Relaxed structures from a DFT study of interstitial Mn in InAl3P4 (P-43m)

They can include metastable forms and reference structures, such as a clean host or a free molecule. Learned potentials proposed many of the starting structures, and made any amorphous part.

A periodic cell (Al18In6MnP24, charge +1, net moment 4 μB), relaxed in HSE06:
49
Lattice="-5.5794 -5.5794 5.5794 -5.5794 5.5794 5.5794 -5.5794 0 -11.1589" pbc="T T T"
P -7.027 1.417 -7.05
P -9.693 4.108 -7.021
Al -8.369 -2.752 -5.582
In -5.564 -0.006 -5.581
Al -8.37 2.671 -5.579
P -9.726 -4.131 -4.105
P -7.023 -1.453 -4.13
P -9.718 1.413 -4.114
P -12.632 4.095 -4.103
Al -11.201 -2.781 -2.776
Al -5.573 -2.78 -2.794
Al -8.349 -0.004 -2.791
Al -2.809 0.003 -2.798
Al -11.117 2.799 -2.809
P -9.679 -1.488 -1.486
P -4.122 -1.45 -1.457
P -12.587 1.45 -1.474
P -7.029 1.46 -1.462
P -7.011 -4.105 -1.45
P -9.692 4.116 -1.448
Al -8.358 -2.794 0.003
Mn -13.943 -0.012 0
In -11.014 0.018 -0.007
In -5.573 0.004 -0.004
In -0.132 0.015 -0.007
Al -8.342 2.798 -0.002
P -9.706 -4.118 1.443
P -12.616 -1.465 1.432
P -7.033 -1.446 1.445
P -9.663 1.484 1.476
P -4.124 1.465 1.459
P -7.035 4.144 1.458
Al -11.133 -2.8 2.803
Al -5.586 -2.775 2.786
Al -8.348 0.001 2.792
Al -2.808 -0.006 2.784
Al -5.606 2.78 2.77
Al -13.938 0.026 2.86
P -7.068 -4.095 4.098
P -4.134 -1.454 4.125
P -9.703 -1.437 4.116
P -7.035 1.465 4.13
Al -8.393 -2.78 5.574
In -11.157 -0.003 5.576
In -5.597 -0.008 5.57
Al -8.379 2.789 5.573
P -7.048 -1.463 7.025
P -9.726 1.476 7.024
Al -8.381 0.027 8.297

A periodic cell (Al18In6MnP24, net moment 3 μB), relaxed in HSE06:
49
Lattice="-5.5794 -5.5794 5.5794 -5.5794 5.5794 5.5794 -5.5794 0 -11.1589" pbc="T T T"
P -9.702 -1.456 -7.027
P -7.058 1.447 -7.027
In -5.505 0.034 -5.658
Al -8.349 -2.783 -5.589
Al -8.384 2.778 -5.572
P -6.984 -1.367 -4.185
P -9.77 -4.164 -4.139
P -9.728 1.462 -4.125
Al -11.238 -2.791 -2.803
Mn -8.335 -2.801 -2.813
Al -8.353 0.049 -2.807
Al -2.797 -0.002 -2.787
Al -11.174 2.789 -2.793
Al -5.591 2.778 -2.779
P -4.13 -1.461 -1.463
P -12.618 1.449 -1.46
P -9.685 4.09 -1.479
P -7.027 -4.175 -1.375
P -9.729 -1.452 -1.435
P -7.035 1.461 -1.434
In -11.195 0.027 0.042
In -5.572 -0.003 -0.009
Al -8.367 2.791 0.01
Al -8.36 -2.79 0.076
P -12.607 -1.489 1.445
P -9.716 -4.132 1.475
P -1.469 -1.454 1.46
P -7.02 -1.432 1.467
P -9.698 1.453 1.462
P -4.127 1.453 1.456
P -7.039 4.125 1.464
Al -5.582 -2.779 2.799
Al -13.927 -0.048 2.772
Al -8.367 0.008 2.795
Al -2.801 -0.001 2.792
Al -11.164 2.79 2.774
Al -5.583 2.779 2.787
P -7.049 -4.111 4.115
P -9.693 -1.47 4.107
P -7.04 1.461 4.128
P -4.112 4.111 4.109
In -5.625 5.53 5.518
Al -8.377 -2.796 5.581
In -11.091 -0.048 5.627
In -5.578 0.003 5.571
Al -8.374 2.793 5.575
P -7.052 -1.436 7.015
P -9.698 1.478 7.051
Al -8.372 0.007 8.367

A periodic cell (Al18In6MnP24, charge -1, net moment 2 μB), relaxed in HSE06 with forces of up to 0.11 eV/Å left:
49
Lattice="-5.5794 -5.5794 5.5794 -5.5794 5.5794 5.5794 -5.5794 0 -11.1589" pbc="T T T"
P -7.044 1.456 -7.036
Al -8.384 -2.792 -5.594
In -11.154 -0.005 -5.577
In -5.537 0.037 -5.623
Al -8.371 2.785 -5.577
P -9.758 -4.162 -4.179
P -7.001 -1.418 -4.162
P -9.715 1.463 -4.134
Al -11.176 -2.788 -2.803
Mn -8.365 -2.793 -2.797
Al -8.37 0.036 -2.79
Al -2.793 0.007 -2.784
Al -11.16 2.783 -2.789
Al -5.583 2.783 -2.79
P -12.622 1.457 -1.464
P -9.703 4.109 -1.459
P -6.988 -4.163 -1.399
P -9.737 -1.42 -1.42
P -4.118 -1.449 -1.448
P -7.027 1.464 -1.444
Al -8.358 -2.789 0.017
In -11.206 0.039 0.043
In -5.584 -0.006 -0.007
Al -8.372 2.787 -0.002
P -4.13 1.454 1.448
P -9.701 -4.123 1.464
P -12.618 -1.471 1.459
P -1.476 -1.467 1.472
P -7.028 -1.446 1.462
P -9.697 1.456 1.458
P -7.046 4.116 1.47
Al -5.581 -2.788 2.79
Al -13.95 -0.01 2.788
Al -8.362 0.009 2.787
Al -2.799 0.009 2.793
Al -11.147 2.787 2.802
Al -5.582 2.778 2.789
P -7.034 -4.12 4.125
P -9.684 -1.47 4.106
P -4.132 -1.448 4.117
P -7.033 1.456 4.132
P -4.114 4.113 4.108
In -5.621 5.509 5.543
Al -8.366 -2.795 5.582
In -11.118 -0.07 5.61
Al -8.376 2.786 5.579
P -7.043 -1.445 7.025
P -9.71 1.459 7.034
Al -8.371 0.008 8.363

A periodic cell (Al18In6MnP24, charge +3, net moment 4 μB), relaxed in HSE06 with forces of up to 0.11 eV/Å left:
49
Lattice="-5.5794 -5.5794 5.5794 -5.5794 5.5794 5.5794 -5.5794 0 -11.1589" pbc="T T T"
P -7.07 1.437 -7.022
Al -8.37 -2.781 -5.688
In -5.509 0.071 -5.648
Al -8.392 2.783 -5.589
P -7 -1.402 -4.152
P -9.741 -4.155 -4.145
P -9.731 1.465 -4.148
Al -11.288 -2.785 -2.792
Mn -8.37 -2.784 -2.801
Al -2.777 0.004 -2.772
Al -8.37 0.119 -2.789
Al -11.17 2.784 -2.809
Al -5.581 2.783 -2.779
P -12.616 1.444 -1.487
P -7.018 -4.151 -1.438
P -9.744 -1.41 -1.434
P -4.103 -1.435 -1.432
P -7.015 1.469 -1.432
P -9.726 4.081 -1.437
In -5.568 0.002 0.007
Al -8.356 2.783 0.005
Al -8.368 -2.786 0.115
In -11.233 0.07 0.063
P -12.602 -1.494 1.434
P -9.673 1.436 1.446
P -4.131 1.463 1.448
P -9.708 -4.138 1.489
P -1.472 -1.456 1.473
P -7.015 -1.431 1.465
P -7.061 4.125 1.467
Al -5.585 -2.784 2.794
Al -13.944 -0.148 2.8
Al -8.349 0.005 2.801
Al -2.812 0.004 2.773
Al -11.027 2.789 2.799
Al -5.583 2.772 2.789
P -7.026 -4.106 4.131
P -9.69 -1.462 4.093
P -4.143 -1.435 4.112
P -7.035 1.458 4.13
In -5.66 5.474 5.5
Al -8.38 -2.797 5.579
In -5.593 0 5.565
Al -8.353 2.787 5.578
In -11.043 -0.129 5.685
P -7.057 -1.434 7.009
P -9.713 1.487 7.029
Al -8.386 -0.001 8.352
P -9.691 -1.461 9.683

A periodic cell (Al18In6MnP24, charge -3), relaxed in HSE06:
49
Lattice="-5.5794 -5.5794 5.5794 -5.5794 5.5794 5.5794 -5.5794 0 -11.1589" pbc="T T T"
Al -8.362 0.004 -8.343
P -9.694 -1.462 -7.018
P -7.021 1.48 -7.049
In -11.142 -0.006 -5.562
In -5.556 0.014 -5.612
Al -8.355 2.779 -5.564
Al -8.367 -2.792 -5.492
P -9.758 -4.149 -4.18
P -7.006 -1.404 -4.162
P -12.6 -1.459 -4.109
P -9.7 1.455 -4.113
Al -11.069 -2.789 -2.791
Mn -8.355 -2.845 -2.789
Al -5.684 -2.795 -2.791
Al -8.369 -0.066 -2.79
Al -13.928 0.016 -2.784
Al -2.815 0.014 -2.798
Al -11.151 2.783 -2.772
Al -5.592 2.781 -2.808
P -4.145 -1.462 -1.477
P -7.041 1.456 -1.465
P -9.682 4.134 -1.481
P -6.989 -4.157 -1.39
P -9.739 -1.407 -1.426
P -12.627 1.475 -1.435
Al -8.372 -2.786 -0.086
In -11.184 0.015 0.035
In -5.595 -0.006 -0.022
Al -8.388 2.783 -0.016
P -9.695 -4.102 1.434
P -7.045 -1.459 1.438
P -12.641 -1.448 1.48
P -4.119 1.445 1.452
P -9.722 1.483 1.472
P -7.054 4.104 1.475
Al -5.581 -2.775 2.789
Al -8.38 0.006 2.763
Al -13.948 0.091 2.788
Al -5.583 2.772 2.79
P -7.032 -4.129 4.116
P -9.682 -1.478 4.11
P -7.043 1.445 4.13
P -4.106 4.102 4.101
Al -8.348 -2.792 5.585
In -11.157 -0.046 5.581
Al -8.395 2.791 5.571
In -5.58 5.534 5.575
P -9.709 1.453 7.041
P -7.059 4.102 7.046

A periodic cell (Al18In6MnP24, charge -3, net moment 2 μB), relaxed in HSE06:
49
Lattice="-5.5794 -5.5794 5.5794 -5.5794 5.5794 5.5794 -5.5794 0 -11.1589" pbc="T T T"
P -9.689 -1.435 -7.047
P -7.045 1.459 -7.04
Al -8.365 -2.796 -5.576
In -11.154 -0.023 -5.575
In -5.555 0.028 -5.613
Al -8.359 2.784 -5.578
P -9.864 -4.088 -4.287
P -12.625 -1.435 -4.105
P -7.064 -1.389 -4.098
P -9.728 1.494 -4.146
Mn -8.356 -3.192 -2.812
Al -11.155 -2.8 -2.784
Al -2.791 0.026 -2.78
Al -8.372 0.104 -2.787
Al -11.16 2.789 -2.782
Al -5.581 2.786 -2.8
P -9.674 -1.398 -1.483
P -4.12 -1.438 -1.473
P -12.616 1.467 -1.457
P -9.698 4.118 -1.462
P -7.014 1.496 -1.431
P -6.886 -4.089 -1.294
Al -8.375 -2.793 0
In -11.178 0.038 0.023
In -5.585 -0.023 -0.007
Al -8.382 2.788 0
P -4.135 1.463 1.431
P -9.709 -4.117 1.454
P -12.611 -1.465 1.451
P -1.495 -1.472 1.474
P -7.052 -1.433 1.471
P -9.697 1.463 1.464
P -7.061 4.109 1.49
Al -5.583 -2.76 2.793
Al -13.943 0.002 2.781
Al -8.354 0.024 2.806
Al -2.81 0.022 2.776
Al -11.169 2.778 2.784
Al -5.583 2.783 2.791
P -7.025 -4.121 4.122
P -9.669 -1.473 4.106
P -7.03 1.464 4.152
In -5.634 5.463 5.521
Al -8.345 -2.779 5.586
In -11.109 -0.115 5.632
Al -8.4 2.8 5.578
P -9.723 1.458 7.04
Al -8.376 0.028 8.361
P -9.679 -1.473 9.671

A periodic cell (Al18In6MnP24, charge +5, net moment 2 μB), relaxed in HSE06 with forces of up to 0.10 eV/Å left:
49
Lattice="-5.5794 -5.5794 5.5794 -5.5794 5.5794 5.5794 -5.5794 0 -11.1589" pbc="T T T"
P -7.06 -1.44 -9.653
P -7.141 1.426 -6.998
Al -8.393 -2.778 -5.744
In -5.459 0.147 -5.708
Al -8.435 2.798 -5.567
P -9.712 -4.105 -4.09
P -7.058 -1.479 -4.094
P -9.758 1.46 -4.145
Al -11.381 -2.788 -2.785
Mn -8.389 -2.78 -2.777
Al -8.387 0.172 -2.778
Al -11.171 2.798 -2.814
Al -2.784 0.014 -2.748
Al -5.606 2.801 -2.742
P -7.068 -4.105 -1.461
P -9.72 -1.483 -1.454
P -15.269 -1.44 -1.463
P -12.613 1.444 -1.512
P -4.099 -1.426 -1.408
P -7.018 1.462 -1.408
P -9.739 4.068 -1.418
In -5.574 0.002 0.026
Al -8.339 2.8 0.016
In -11.308 0.148 0.144
Al -8.381 -2.782 0.19
P -12.614 -1.509 1.44
P -9.634 1.43 1.447
P -9.749 -4.14 1.536
P -7.019 -1.425 1.489
P -4.153 1.483 1.466
P -7.082 4.147 1.481
Al -5.598 -2.782 2.801
Al -13.965 -0.165 2.801
Al -8.338 0.007 2.836
Al -2.856 0.005 2.767
Al -10.978 2.792 2.809
Al -5.604 2.793 2.798
P -7.061 -4.063 4.135
P -9.71 -1.443 4.095
P -4.174 -1.427 4.113
P -7.042 1.482 4.138
In -5.762 5.439 5.427
Al -8.419 -2.788 5.592
In -5.619 0.004 5.569
Al -8.351 2.791 5.593
In -11.004 -0.139 5.75
P -7.092 -1.424 7.009
P -9.713 1.516 7.049
Al -8.41 0.012 8.349

A periodic cell (Al18In6MnP24, charge -2, net moment 1 μB), relaxed in HSE06 with forces of up to 0.14 eV/Å left:
49
Lattice="-5.5794 -5.5794 5.5794 -5.5794 5.5794 5.5794 -5.5794 0 -11.1589" pbc="T T T"
P -9.694 -1.441 -7.041
P -7.052 1.457 -7.025
Al -8.365 -2.798 -5.58
In -11.149 -0.008 -5.574
In -5.548 0.001 -5.628
Al -8.37 2.789 -5.566
P -9.858 -4.071 -4.257
P -7.041 -1.399 -4.114
P -9.722 1.471 -4.132
Mn -8.349 -3.1 -2.815
Al -11.202 -2.79 -2.795
Al -8.376 0.029 -2.786
Al -2.796 0.028 -2.787
Al -11.153 2.794 -2.782
Al -5.591 2.788 -2.8
P -9.698 -1.438 -1.467
P -4.114 -1.439 -1.464
P -12.603 1.461 -1.454
P -9.677 4.128 -1.479
P -7.025 1.471 -1.444
P -6.901 -4.081 -1.31
Al -8.372 -2.797 0.019
In -11.171 0.009 0.022
In -5.586 -0.007 -0.013
Al -8.369 2.794 -0.01
P -9.694 1.464 1.448
P -4.131 1.457 1.44
P -9.72 -4.127 1.454
P -12.623 -1.456 1.46
P -1.482 -1.47 1.472
P -7.043 -1.431 1.466
P -7.052 4.112 1.482
Al -5.587 -2.775 2.795
Al -8.364 0.026 2.792
Al -2.801 0.019 2.79
Al -13.935 0.053 2.779
Al -11.145 2.783 2.791
Al -5.585 2.768 2.791
P -7.025 -4.126 4.125
P -9.678 -1.473 4.103
P -7.038 1.459 4.149
In -5.608 5.491 5.544
Al -8.355 -2.795 5.579
In -11.121 -0.089 5.61
Al -8.393 2.787 5.586
P -7.059 -1.425 7.039
P -9.726 1.458 7.042
Al -8.375 0.036 8.373
P -9.685 -1.474 9.677

A periodic cell (Al18In6MnP24, charge +4, net moment 3 μB), relaxed in HSE06:
49
Lattice="-5.5794 -5.5794 5.5794 -5.5794 5.5794 5.5794 -5.5794 0 -11.1589" pbc="T T T"
P -7.039 -1.446 -9.66
P -7.102 1.423 -7.001
Al -8.373 -2.794 -5.737
In -5.473 0.082 -5.684
Al -8.409 2.782 -5.568
P -9.719 -4.107 -4.12
P -7.006 -1.462 -4.141
P -9.735 1.441 -4.147
Al -11.338 -2.803 -2.797
Mn -8.377 -2.758 -2.782
Al -2.772 0.009 -2.765
Al -8.371 0.113 -2.79
Al -11.151 2.781 -2.817
Al -5.597 2.783 -2.763
P -7.028 -4.106 -1.451
P -15.25 -1.454 -1.472
P -12.597 1.436 -1.506
P -9.752 -1.45 -1.422
P -4.089 -1.433 -1.427
P -7.01 1.442 -1.43
P -9.708 4.072 -1.444
In -5.558 -0.002 0.017
Al -8.334 2.778 -0.003
Al -8.371 -2.794 0.149
In -11.254 0.074 0.087
P -12.61 -1.501 1.443
P -9.647 1.425 1.43
P -4.131 1.473 1.449
P -9.731 -4.145 1.509
P -7.016 -1.433 1.467
P -7.067 4.135 1.462
Al -5.582 -2.775 2.787
Al -13.948 -0.137 2.787
Al -8.335 0.007 2.808
Al -2.83 0.009 2.768
Al -10.976 2.78 2.798
Al -5.583 2.784 2.784
P -7.035 -4.075 4.123
P -9.693 -1.459 4.079
P -4.148 -1.433 4.109
P -7.034 1.477 4.125
In -5.721 5.441 5.435
Al -8.394 -2.788 5.58
In -5.605 0 5.557
Al -8.341 2.795 5.583
In -11.007 -0.136 5.709
P -7.068 -1.434 7.007
P -9.703 1.505 7.036
Al -8.386 0.008 8.341

A periodic cell (Al18In6MnP24, charge +5, net moment 4 μB), relaxed in HSE06:
49
Lattice="-5.5794 -5.5794 5.5794 -5.5794 5.5794 5.5794 -5.5794 0 -11.1589" pbc="T T T"
P -7.043 -1.434 -9.645
P -7.116 1.44 -7.002
Al -8.389 -2.786 -5.717
In -5.499 0.084 -5.679
Al -8.412 2.797 -5.562
P -9.732 -4.094 -4.105
P -7.015 -1.459 -4.122
P -9.746 1.476 -4.133
Al -11.357 -2.787 -2.805
Mn -8.392 -2.752 -2.77
Al -2.788 0.014 -2.759
Al -8.386 0.109 -2.781
Al -11.172 2.791 -2.791
Al -5.609 2.791 -2.767
P -15.267 -1.439 -1.453
P -12.607 1.442 -1.479
P -7.045 -4.096 -1.441
P -9.771 -1.447 -1.419
P -4.085 -1.42 -1.403
P -7.033 1.476 -1.423
P -9.724 4.085 -1.428
In -5.602 -0.009 0.007
Al -8.359 2.793 0.016
In -11.26 0.073 0.107
Al -8.385 -2.787 0.156
P -9.751 -4.141 1.508
P -12.627 -1.485 1.453
P -7.027 -1.43 1.485
P -9.663 1.44 1.454
P -4.136 1.487 1.469
P -7.079 4.143 1.478
Al -5.598 -2.778 2.8
Al -13.965 -0.129 2.802
Al -8.357 -0.012 2.82
Al -2.842 -0.002 2.78
Al -10.991 2.794 2.827
Al -5.593 2.798 2.801
P -7.06 -4.072 4.123
P -9.728 -1.448 4.09
P -4.167 -1.43 4.115
P -7.07 1.491 4.132
In -5.747 5.454 5.444
Al -8.419 -2.783 5.564
In -5.59 -0.009 5.588
Al -8.358 2.806 5.618
In -11.016 -0.124 5.727
P -7.113 -1.424 7.001
P -9.711 1.509 7.062
Al -8.401 0.013 8.36

A periodic cell (Al18In6MnP24, charge +2, net moment 5 μB), relaxed in DD-RSH-CAM with forces of up to 0.14 eV/Å left:
49
Lattice="-5.5794 -5.5794 5.5794 -5.5794 5.5794 5.5794 -5.5794 0 -11.1589" pbc="T T T"
P -7.08 1.45 -7.038
Al -8.379 -2.782 -5.684
In -5.5 0.084 -5.668
Al -8.393 2.79 -5.585
P -9.766 -4.186 -4.185
P -6.974 -1.396 -4.183
P -9.725 1.462 -4.144
Al -11.27 -2.785 -2.799
Mn -8.369 -2.792 -2.791
Al -2.779 -0.002 -2.778
Al -8.372 0.105 -2.791
Al -11.165 2.789 -2.809
Al -5.579 2.789 -2.77
P -12.617 1.451 -1.49
P -9.707 4.082 -1.45
P -6.975 -4.185 -1.394
P -9.766 -1.399 -1.397
P -4.101 -1.444 -1.435
P -7.018 1.461 -1.436
In -5.566 0 0.009
Al -8.347 2.789 0.007
Al -8.364 -2.784 0.105
In -11.24 0.085 0.083
P -9.707 -4.131 1.491
P -12.613 -1.493 1.45
P -1.474 -1.465 1.473
P -7.019 -1.44 1.472
P -9.664 1.448 1.458
P -4.126 1.464 1.455
P -7.05 4.114 1.476
Al -5.582 -2.792 2.789
Al -13.951 -0.1 2.791
Al -8.348 0 2.809
Al -2.813 0 2.768
Al -11.051 2.795 2.799
Al -5.583 2.773 2.788
P -7.047 -4.104 4.113
P -9.686 -1.467 4.104
P -4.142 -1.441 4.104
P -7.036 1.463 4.127
In -5.672 5.484 5.484
Al -8.38 -2.8 5.578
In -5.594 -0.002 5.567
Al -8.361 2.78 5.582
In -11.066 -0.095 5.67
P -7.061 -1.443 7.015
P -9.695 1.476 7.046
Al -8.384 -0.003 8.357
P -9.691 -1.47 9.68

A periodic cell (Al18In6MnP24, charge +1, net moment 4 μB), relaxed in DD-RSH-CAM:
49
Lattice="-5.5794 -5.5794 5.5794 -5.5794 5.5794 5.5794 -5.5794 0 -11.1589" pbc="T T T"
P -7.029 1.412 -7.051
Al -8.368 -2.723 -5.581
In -5.559 0.004 -5.577
Al -8.371 2.651 -5.578
P -9.724 -4.124 -4.103
P -7.018 -1.444 -4.124
P -9.717 1.407 -4.11
P -12.643 4.088 -4.089
Al -11.207 -2.785 -2.769
Al -5.571 -2.773 -2.793
Al -8.342 0.005 -2.786
Al -2.81 -0.002 -2.794
Al -11.111 2.796 -2.815
Al -5.539 2.76 -2.764
P -9.67 -1.495 -1.499
P -4.119 -1.454 -1.456
P -12.592 1.457 -1.479
P -7.029 1.464 -1.456
P -7.006 -4.099 -1.449
P -9.696 4.11 -1.445
Al -8.358 -2.792 0
Mn -13.944 -0.011 -0.002
In -10.982 0.021 -0.008
In -5.573 -0.003 -0.005
In -0.166 0.016 -0.005
Al -8.341 2.801 0.001
P -9.694 -4.117 1.445
P -12.604 -1.479 1.449
P -7.038 -1.448 1.444
P -9.655 1.493 1.486
P -4.123 1.467 1.452
P -7.038 4.144 1.464
Al -5.588 -2.768 2.784
Al -8.347 -0.004 2.79
Al -2.815 0.003 2.781
Al -5.618 2.761 2.757
Al -13.936 0.026 2.883
P -7.076 -4.086 4.089
P -9.7 -1.437 4.111
P -4.137 -1.448 4.119
P -7.045 1.467 4.127
P -4.125 4.097 4.122
Al -8.393 -2.778 5.572
In -11.158 -0.01 5.576
In -5.601 0.003 5.564
Al -8.38 2.79 5.575
P -7.041 -1.469 7.02
P -9.732 1.482 7.022
Al -8.383 0.025 8.271

A periodic cell (Al18In6MnP24, net moment 3 μB), relaxed in DD-RSH-CAM with forces of up to 0.11 eV/Å left:
49
Lattice="-5.5794 -5.5794 5.5794 -5.5794 5.5794 5.5794 -5.5794 0 -11.1589" pbc="T T T"
P -7.068 1.45 -7.042
Al -8.378 -2.782 -5.651
In -5.498 0.073 -5.669
Al -8.381 2.781 -5.581
P -9.776 -4.185 -4.172
P -6.974 -1.39 -4.187
P -9.724 1.471 -4.139
Al -11.254 -2.782 -2.805
Mn -8.352 -2.8 -2.803
Al -2.785 0.002 -2.79
Al -8.364 0.087 -2.797
Al -11.168 2.784 -2.798
Al -5.584 2.78 -2.781
P -12.619 1.453 -1.47
P -9.705 4.075 -1.452
P -6.991 -4.187 -1.381
P -9.762 -1.411 -1.403
P -4.099 -1.44 -1.44
P -7.023 1.469 -1.436
In -5.574 -0.002 -0.002
Al -8.36 2.783 0.01
Al -8.359 -2.781 0.088
In -11.233 0.07 0.077
P -12.61 -1.499 1.448
P -4.128 1.46 1.447
P -9.706 -4.128 1.478
P -1.469 -1.463 1.465
P -7.019 -1.433 1.478
P -9.683 1.45 1.466
P -7.043 4.114 1.472
Al -5.58 -2.787 2.791
Al -13.946 -0.091 2.786
Al -8.357 0.007 2.803
Al -2.803 0.004 2.771
Al -11.088 2.795 2.799
Al -5.586 2.768 2.788
P -7.045 -4.11 4.109
P -9.686 -1.47 4.104
P -4.137 -1.435 4.103
P -7.039 1.459 4.137
P -4.115 4.106 4.101
In -5.652 5.501 5.496
Al -8.372 -2.799 5.576
In -11.076 -0.082 5.649
In -5.581 -0.001 5.575
Al -8.371 2.783 5.585
P -7.067 -1.433 7.015
P -9.7 1.468 7.05
Al -8.377 0.005 8.371

A periodic cell (Al18In6MnP24, charge -1, net moment 2 μB), relaxed in DD-RSH-CAM:
49
Lattice="-5.5794 -5.5794 5.5794 -5.5794 5.5794 5.5794 -5.5794 0 -11.1589" pbc="T T T"
P -7.071 1.468 -7.046
In -5.513 0.084 -5.66
Al -8.38 -2.784 -5.625
In -11.151 -0.014 -5.572
Al -8.38 2.784 -5.573
P -9.769 -4.176 -4.188
P -6.973 -1.396 -4.185
P -9.717 1.468 -4.131
Al -11.212 -2.784 -2.803
Mn -8.368 -2.795 -2.793
Al -2.795 0.006 -2.787
Al -8.371 0.057 -2.79
Al -11.154 2.788 -2.792
Al -5.589 2.785 -2.788
P -12.618 1.467 -1.476
P -9.704 4.099 -1.452
P -6.979 -4.177 -1.388
P -4.1 -1.452 -1.444
P -9.766 -1.4 -1.396
P -7.026 1.468 -1.447
Al -8.363 -2.783 0.05
In -5.586 -0.014 -0.013
Al -8.362 2.786 -0.004
In -11.228 0.085 0.076
P -4.127 1.454 1.442
P -9.705 -4.115 1.476
P -12.615 -1.481 1.45
P -1.478 -1.472 1.474
P -7.025 -1.446 1.473
P -9.673 1.468 1.467
P -7.05 4.107 1.481
Al -5.582 -2.788 2.789
Al -13.949 -0.054 2.787
Al -8.357 0.006 2.794
Al -2.805 0.005 2.784
Al -11.114 2.793 2.802
Al -5.582 2.764 2.79
P -7.033 -4.125 4.115
P -9.682 -1.475 4.103
P -4.135 -1.449 4.105
P -7.037 1.454 4.139
P -4.108 4.104 4.095
In -5.634 5.488 5.522
Al -8.366 -2.802 5.574
In -11.103 -0.089 5.631
Al -8.376 2.779 5.586
P -7.061 -1.449 7.02
P -9.709 1.455 7.045
Al -8.366 0.007 8.365

A periodic cell (Al18In6MnP24, charge +3, net moment 4 μB), relaxed in DD-RSH-CAM:
49
Lattice="-5.5794 -5.5794 5.5794 -5.5794 5.5794 5.5794 -5.5794 0 -11.1589" pbc="T T T"
P -7.076 1.45 -7.043
Al -8.385 -2.783 -5.692
In -5.503 0.077 -5.667
Al -8.387 2.791 -5.595
P -9.766 -4.18 -4.181
P -6.977 -1.4 -4.18
P -9.718 1.484 -4.139
Al -11.279 -2.783 -2.808
Mn -8.368 -2.796 -2.792
Al -2.78 -0.007 -2.789
Al -8.37 0.095 -2.79
Al -11.172 2.791 -2.805
P -12.615 1.453 -1.484
P -6.979 -4.18 -1.395
P -9.763 -1.405 -1.401
P -4.095 -1.431 -1.431
P -7.024 1.485 -1.44
P -9.71 4.08 -1.446
In -5.576 -0.012 0.002
Al -8.353 2.791 0.017
Al -8.356 -2.783 0.114
In -11.234 0.076 0.081
P -12.61 -1.494 1.444
P -9.707 -4.127 1.485
P -1.475 -1.461 1.463
P -7.014 -1.431 1.483
P -9.666 1.451 1.463
P -4.13 1.466 1.45
P -7.04 4.118 1.476
Al -11.152 -2.788 2.803
Al -5.582 -2.801 2.79
Al -13.949 -0.123 2.791
Al -8.354 -0.006 2.814
Al -2.809 -0.006 2.764
Al -11.043 2.795 2.807
Al -5.583 2.768 2.79
P -7.051 -4.105 4.111
P -9.685 -1.466 4.112
P -4.147 -1.433 4.096
P -7.037 1.466 4.132
P -4.121 4.114 4.102
In -5.671 5.483 5.486
Al -8.376 -2.804 5.577
In -5.584 -0.011 5.572
Al -8.367 2.776 5.584
In -11.065 -0.099 5.668
P -7.066 -1.429 7.007
P -9.694 1.473 7.049
Al -8.382 -0.009 8.367

A periodic cell (Al18In6MnP24, charge -3), relaxed in DD-RSH-CAM:
49
Lattice="-5.5794 -5.5794 5.5794 -5.5794 5.5794 5.5794 -5.5794 0 -11.1589" pbc="T T T"
P -7.029 1.468 -7.049
Al -8.407 -2.774 -5.569
In -11.153 -0.016 -5.579
In -5.514 0.033 -5.647
Al -8.365 2.775 -5.572
P -9.775 -4.173 -4.191
P -7.004 -1.399 -4.161
P -9.72 1.462 -4.135
Al -11.148 -2.768 -2.828
Mn -8.356 -2.846 -2.794
Al -8.369 0.013 -2.792
Al -2.787 0.02 -2.792
Al -11.153 2.777 -2.779
Al -5.596 2.774 -2.799
Al -5.6 -2.773 -2.75
P -4.106 -1.438 -1.463
P -9.686 4.106 -1.473
P -6.97 -4.18 -1.38
P -9.735 -1.4 -1.427
P -12.628 1.469 -1.442
P -7.028 1.462 -1.439
Al -8.334 -2.771 -0.011
In -5.585 -0.018 -0.007
Al -8.379 2.78 -0.004
In -11.223 0.031 0.066
P -9.697 -4.107 1.446
P -4.12 1.462 1.439
P -12.636 -1.474 1.469
P -1.483 -1.483 1.482
P -7.045 -1.437 1.472
P -9.715 1.469 1.474
P -7.055 4.102 1.483
Al -5.583 -2.768 2.788
Al -13.95 0.023 2.79
Al -8.37 0.016 2.795
Al -2.792 0.017 2.784
Al -5.582 2.772 2.788
P -7.021 -4.123 4.118
P -9.678 -1.488 4.094
P -4.116 -1.44 4.105
P -7.045 1.465 4.14
P -4.106 4.098 4.096
In -5.625 5.475 5.535
Al -8.353 -2.788 5.577
In -11.108 -0.106 5.62
Al -8.39 2.794 5.582
P -7.056 -1.436 7.035
P -9.72 1.456 7.042
Al -8.374 0.017 8.37

A periodic cell (Al18In6MnP24, charge -3, net moment 4 μB), relaxed in DD-RSH-CAM:
49
Lattice="-5.5794 -5.5794 5.5794 -5.5794 5.5794 5.5794 -5.5794 0 -11.1589" pbc="T T T"
P -7.074 1.467 -7.049
In -5.5 0.102 -5.664
Al -8.377 -2.787 -5.623
In -11.149 -0.018 -5.578
Al -8.378 2.784 -5.576
P -9.781 -4.174 -4.196
P -6.977 -1.381 -4.185
P -9.719 1.468 -4.137
Al -11.211 -2.786 -2.797
Mn -8.366 -2.814 -2.791
Al -2.793 0.007 -2.787
Al -8.371 0.064 -2.79
Al -11.153 2.788 -2.794
Al -5.594 2.786 -2.786
P -4.103 -1.454 -1.45
P -12.625 1.476 -1.483
P -9.702 4.105 -1.454
P -6.967 -4.178 -1.376
P -9.764 -1.385 -1.398
P -7.026 1.468 -1.439
Al -8.365 -2.785 0.048
In -5.586 -0.019 -0.011
Al -8.364 2.789 -0.002
In -11.236 0.107 0.079
P -12.615 -1.474 1.447
P -4.132 1.456 1.435
P -9.7 -4.104 1.485
P -1.486 -1.479 1.477
P -7.032 -1.449 1.477
P -9.668 1.471 1.472
P -7.049 4.105 1.484
Al -5.585 -2.796 2.79
Al -13.946 -0.047 2.786
Al -8.353 0.012 2.802
Al -2.809 0.01 2.778
Al -11.116 2.79 2.797
Al -5.582 2.759 2.789
P -7.033 -4.13 4.116
P -9.674 -1.485 4.099
P -4.129 -1.455 4.101
P -7.035 1.459 4.147
P -4.108 4.099 4.093
In -5.642 5.469 5.516
Al -8.358 -2.808 5.575
In -11.09 -0.11 5.635
Al -8.385 2.774 5.588
P -7.057 -1.448 7.024
P -9.713 1.45 7.048
Al -8.369 0.008 8.364
